First-principles data

| crystal | space group | functional | lowest zone-center optical phonon frequency (negative if imaginary) [1/cm] | relative permittivity εr (electronic contribution, averaged over directions) | static refractive index n(0) averaged over directions |
|---|---|---|---|---|---|
| RaInO6I | P312 | GAM | 76.34 | 3.345 | 1.829 |